We ran r2SCAN+rVV10 on Sc12KTe15 (space group P-62m) and found that its mean surface energy of the equilibrium shape is 0.39 J/m², its share of the equilibrium shape on its main form of face is 62 %, its flatness of the equilibrium shape is 3.03, its elongation of the equilibrium shape is 1, its sphericity of the equilibrium shape is 0.73 and its formation energy of a 5 nm particle is -1.285 eV per atom. We ran DFT-r2SCAN on BiKO3 (space group Fd-3m) and found that its calculated band gap is 0.40 eV. In experiments on BiKO3 (phase not stated), the band gap is 2.04 eV.